Simulation summary

At the PET-OMat-S (machine-learned potential) level, Na2CuSbS4 (I-42m, tetragonal) shows an average volume per atom of 25.0 Å³ per atom.
At the SevenNet-l3i5 (machine-learned potential) level, CsScTe2 (R-3m, rhombohedral) shows an elastic modulus C44 of 13.97 GPa, a Voigt-Reuss-Hill Poisson ratio ν_VRH of 0.309, a polycrystalline longitudinal sound velocity of 3.031 km/s, a polycrystalline transverse sound velocity of 1.594 km/s and a Debye temperature ΘD from the average sound velocity of 159.1 K.
According to GGA-PBEsol, HfAuAl (F-43m, cubic) (remark: without LO-TO splitting) has a top zone-centre optical mode of 259 cm^-1.
At the HISS level, HfPt2Se5Te (P3m1, trigonal) shows a computed band-gap energy of 0.46 eV.
At the r²SCAN level, Cu3InFe2S6 (C2, monoclinic) (remark: not the ground state) shows a net magnetic moment μ of 0.74 Bohr magnetons per atom.
At the GGA-PBEsol level, Cd3Zn3SeTe5 (P3m1, trigonal) (at 1.5 GPa) shows a lowest zone-center optical phonon frequency (negative if imaginary) of 18.29 cm^-1.
At the GGA-PBEsol level, CaLaMg4 (Immm, orthorhombic) shows a bulk elastic modulus of 30 GPa.
According to HSE06+D3(BJ), Al4Se3S3 (Cm) (+1% uniaxial strain along [001], other dimensions held) has a computed direct gap Eg,dir of 2.388 eV, a ΔE vs. the undeformed cell of 0.874 meV atom⁻¹ and an applied uniaxial stress (σ > 0 for tension) of 1.354 GPa.
At the MACE-MPA-0+D3(BJ) (machine-learned potential) level, Si2Sb2Te5Se (P1, triclinic) shows a Hill-averaged shear modulus GH of 11.74 GPa, a modulus of elasticity (Hill average) of 29.48 GPa, a max. Γ phonon freq. (computed cell) of 452.6 cm^-1, a formation energy referenced to the R-3 phases of SiSbTe3 and SiSbSe3 of 2.154 meV atom⁻¹ and a Voigt-Reuss-Hill Poisson ratio ν_VRH of 0.255.
According to HSE06, RbClF2 (R-3m, rhombohedral) (on the lattice of KClF2) has a computed band-gap energy of 5.32 eV.
According to GGA-PBEsol, TaNb (Fd-3m, cubic) has an elastic modulus C44 of 49.96 GPa, a direction-averaged Drude plasma frequency of 9.032 eV, a direction-averaged ρλ of 4.058 10⁻¹⁶ Ω m², a Voigt-Reuss-Hill Poisson ratio ν_VRH of 0.368, a polycrystalline longitudinal sound velocity of 4.582 km/s and a polycrystalline transverse sound velocity of 2.095 km/s.
According to vdW-DF-cx, Lu3Ni2O6 (I4/mmm, tetragonal) (on the lattice of La3Ni2O6) (remark: doubtful) has a net magnetic moment μ of 0.02 Bohr magnetons per atom.
At the LDA level, Rb2CdFCl3 (Immm, orthorhombic) shows a directional harmonic mean hole mass ⟨1/mh*⟩⁻¹ of 0.925 m₀.
At the HSEsol level, ScAg2Zn3 (P6/mmm, hexagonal) (on the lattice of ScPd2Zn3) shows a density of states N(E) averaged over approximately EF ± 0.2 eV of 0.345 states/eV per atom.
According to r²SCAN, Ca4NSbTe (Cmcm) has an average volume per atom of 26.1 Å³ per atom.
At the HSE06 level, Cd3Zn4Se7 (R3m, rhombohedral) shows a computed direct gap Eg,dir of 1.708 eV.